DFT results

When the gas-phase dissociative ionization e⁻ + GaMe(NMe2)2 → GaMe(NMe2) + NMe2⁺ + 2 e⁻ is calculated with B2GP-PLYP-D3(BJ)//ωB97X-D3(BJ) (remark: not checked against measurements; a ground state's spin is unsure; the ion is taken intact, though it has a lower isomer), the thermochemical threshold at 0 K is 12.05 eV. When the Nb–Ir pair (neutral atoms, isolated) (lowest electronic state found, positive if the Ir end is positive) is calculated with scalar-relativistic r2SCAN, the μ(R = 0.35 Å) is -0.83 D, the μ(R = 0.4 Å) is -3.81 D, the μ(R = 0.45 Å) is -2.85 D, the μ(R = 0.5 Å) is -1.57 D, the μ(R = 0.6 Å) is -3.66 D and the μ(R = 0.7 Å) is 0.84 D. When the sublimation ZrCl4(s) → ZrCl4(g) (chain structure, space group P2/c, 2 formula units per primitive cell) is calculated with rev-vdW-DF2 (remark: this method missed its lab check on differences between like compounds; probably too high, as the crystal has no thermal expansion or disorder), the entropy of sublimation at 298 K and 1 bar is 187 J/(mol K). When the point defect Hᵢ in cubic scandium(III) oxide (Ia3̄, no. 206) (with the pure elements as reservoirs) is calculated with rev-vdW-DF2 with HSE06 band edges (remark: a lower state may be missing; not checked against measurements), the energy of defect formation with the Fermi level at the gap centre is 0.35 eV and the lowest-formation-energy charge state at midgap is 1 e. We ran PBEsol on Mo (molybdenum) (Im3̄m, no. 229) (in shear on (110) along [1-10], other stresses relaxed) (remark: not checked against measurements) and found that its engineering shear strain γm corresponding to the stress maximum is 16 %. When a free-standing (101) slab of tetragonal (P42/nmc) HfO₂ with 6 cation layers (indexed on a 3.6 × 3.6 × 5.2 Å cell, bare, doped with 2 Sc for Hf and 1 O vacancy per 45 Å² cell, dopants in the outermost cation layer) is calculated with LDA on r2SCAN+rVV10 geometries (remark: not checked against measurements; includes the doped film's leaving its phase), the solution energy (taking up bixbyite Sc2O3 and giving off monoclinic HfO2) is -0.411 eV per Sc and the ΔE_vac(doped) − ΔE_vac(undoped) with ΔE_vac taken as dopant-side face minus far face is 1.75 eV. When the SiH(SiH₃)(OH)-SiH₃ + CH3CO3H reaction (aqueous Si-Si oxidation, cluster model of Si) (3 further explicit waters, etchant at 1 mol/L, multistep oxidation) is calculated with ωB97M-V/C-PCM//B3LYP-D4 (remark: this method missed its lab check; in ωB97M-V/SMD it lies below a neighboring minimum, so is no barrier from that side), the Gibbs activation energy ΔG‡ of TS1 measured from the separate reactants (2 H transfers with formation of the Si-O bond, 25 °C) is 83.2 kJ mol⁻¹. We ran PBEsol on HSE06 geometries on the point defect Niᵢ in GaN (gallium mononitride) (charge +2, spin 1, about C3v symmetry, nucleus: Ga with 4 N at 1.91 to 2.01 Å and 1 Ni at 2.63 Å, 2.63 Å from the atom with the most spin, mean of 3 alike) and found that its N↑ − N↓ in the atom's Voronoi cell is -0.002 electrons. When SiH₃I(cr) (molecular crystal, space group P21/c, 4 formula units per primitive cell) is calculated with PBE0-D4//rev-vdW-DF2 (remark: the same calculation in rev-vdW-DF2 missed its lab check on differences between like compounds), the vibrationless sublimation energy Δ_subE at 0 K is 49.7 kJ mol⁻¹, the Δ_subH at 298 K is 45.0 kJ mol⁻¹ and the DFT-D4 dispersion term in the electronic sublimation energy is 46.5 kJ mol⁻¹. We ran RPBE//rev-vdW-DF2 on the reaction SiH3OC(CH3)(CHC(CH3)(O))* → acac* + SiH3* on Si-terminated NiSi2(111) (acac: acetylacetonate) (remark: a lower, chelated state may have been missed) and found that its transition-state energy relative to the adsorbed reactant is 0.74 eV. When a free-standing [100] nanowire (d = 0.57 nm) of RuSi (ruthenium monosilicide) (Pm3̄m, no. 221) (6 atoms per repeat, as Ru3Si3, 300 K, current along the wire) is calculated with r²SCAN (remark: not checked against measurements), the ballistic conductance Gb with EF shifted by -0.2 eV is 2.22 G₀, the ballistic conductance Gb with EF shifted by -0.1 eV is 2.04 G₀, the ballistic conductance Gb with EF shifted by +0.1 eV is 2.98 G₀ and the ballistic conductance Gb with EF shifted by +0.2 eV is 3.03 G₀. When the ligand transfer F* + AlCl(CH3)2 → CH3* + AlFCl(CH3), which hands CH3 to a top In atom (originally bonded to 3 O and 3 F) on fluorinated bixbyite In2O3(111), with 3.4 F per nm² (1.78 nm² cell) is calculated with r2SCAN+rVV10 (remark: this method missed its lab check on barriers; a higher saddle may lie on the way; the barrier may be largely the molecule's release from another site), the forward activation barrier starting from the adsorbed reactant is 1.75 eV, the ΔETS (relative to the separated reactants) is -0.60 eV, the backward barrier from the adsorbed product state is 2.39 eV and the overall activation barrier including product desorption (maximum energy increase from any state to a subsequent one) is 3.07 eV. We ran HISS on regular O site near the interface between amorphous In₂O₃ and amorphous HfO₂ on top of it (2.6 Å into the amorphous In2O3 from interface 2, total charge +1, reaction: O-H → H on another O, sought towards the channel's middle) (remark: one path at one site in one model; an end point may not be fully relaxed; may include a change elsewhere in the stack; the end differs between HSE06 and r2SCAN; not checked against measurements) and found that its reverse energy barrier is 0.77 eV and its EFS − EIS is -0.69 eV. We ran HISS on Os on Si's site in alpha-quartz SiO2 (P3221) (net spin 2 μB at charge -2 and 3 μB at charge -3) (remark: a lower electronic state was found; an unsure charge correction; such barriers missed their lab check, and real ones can be far lower) and found that its classical thermal barrier for electron capture from the 1D configuration-coordinate model, starting charge state -2 is 0.05 eV and its ΔEb for e⁻ capture (Marcus), initial charge state -2 is 0.04 eV. We ran DD-r2SCAN on the point defect As_Hf in monoclinic hafnium dioxide (net spin 0 μB at charge +1 and 1 μB at charge 0) (remark: one charge is never the lowest (negative U); such barriers missed their lab check, and real ones can be far lower) and found that its ΔEb for e⁻ capture (Marcus), initial charge state +1 is 0.13 eV. We ran TASK on r2SCAN geometries on niobium-doped SnO₂ (P42/mnm) with [Nb_Sn] = 8.6×10²⁰ cm⁻³ (3.12% of that sublattice) (periodic array of neutral dopants, at the undoped r2SCAN lattice, no spin-orbit coupling) (remark: not checked against measurements; dopant states pin the Fermi level, so the carrier count is an estimate) and found that its valence-band shift ΔEv relative to the undoped crystal, aligned at the host cores is 0.003 eV, its Bloch spectral weight of the VB edge is 99 %, its niobium character of the valence band edge is 0.0 %, its minority-spin VBM minus majority-spin VBM is -0.006 eV, its conduction-band shift ΔEc relative to the undoped crystal, aligned at the host cores is 0.107 eV and its CBM spectral weight is 95 %.